DFT results

r2SCAN+rVV10 gives Os2AgO2Br6 (space group Cm, #8) a reflectance (450 nm) of 30 %, a reflectance (550 nm) of 33 %, a reflectance (633 nm) of 32 % and a reflectance (650 nm) of 32 %. DFT-r2SCAN predicts that SrRhP (space group P213) has a reflectance (450 nm) of 46 %, a reflectance (550 nm) of 50 %, a reflectance (633 nm) of 48 % and a reflectance (650 nm) of 47 %. DFT-r2SCAN gives Ru2La3 (space group R-3c, #167) a reflectance (450 nm) of 54 %, a reflectance (550 nm) of 54 %, a reflectance (633 nm) of 53 % and a reflectance (650 nm) of 53 %. DFT-r2SCAN gives NiTi4C2 (space group Cmcm, #63) a reflectance (450 nm) of 47 %, a reflectance (550 nm) of 43 %, a reflectance (633 nm) of 45 % and a reflectance (650 nm) of 46 %. DFT-r2SCAN gives Al2IrCo (space group Fm-3m, #225) a reflectance (450 nm) of 45 %, a reflectance (550 nm) of 47 %, a reflectance (633 nm) of 52 % and a reflectance (650 nm) of 54 %. DFT-r2SCAN predicts that MoHf (space group Imma, #74) has a reflectance (450 nm) of 53 %, a reflectance (550 nm) of 50 %, a reflectance (633 nm) of 49 % and a reflectance (650 nm) of 50 %. DFT-r2SCAN predicts that NbTa2In2Se6 (space group R32, #155) has a reflectance (450 nm) of 37 %, a reflectance (550 nm) of 36 %, a reflectance (633 nm) of 32 % and a reflectance (650 nm) of 32 %. DFT-r2SCAN gives Mg3HfPd12 (space group P4/mmm) a reflectance (450 nm) of 60 %, a reflectance (550 nm) of 58 %, a reflectance (633 nm) of 55 % and a reflectance (650 nm) of 54 %. DFT-r2SCAN predicts that Al8Y3La (space group P3m1, #156) has a reflectance (450 nm) of 59 %, a reflectance (550 nm) of 59 %, a reflectance (633 nm) of 58 % and a reflectance (650 nm) of 57 %. DFT-r2SCAN predicts that AlRuVTa (space group F-43m, #216) has a reflectance (450 nm) of 56 %, a reflectance (550 nm) of 53 %, a reflectance (633 nm) of 54 % and a reflectance (650 nm) of 56 %. DFT-r2SCAN gives Zn2Cu3Ta (space group P4/mmm, #123) a reflectance (450 nm) of 35 %, a reflectance (550 nm) of 54 %, a reflectance (633 nm) of 76 % and a reflectance (650 nm) of 78 %. r2SCAN+rVV10 predicts that Au2SrBaAs2 (space group P-3m1, #164) has a reflectance (450 nm) of 45 %, a reflectance (550 nm) of 44 %, a reflectance (633 nm) of 41 % and a reflectance (650 nm) of 40 %.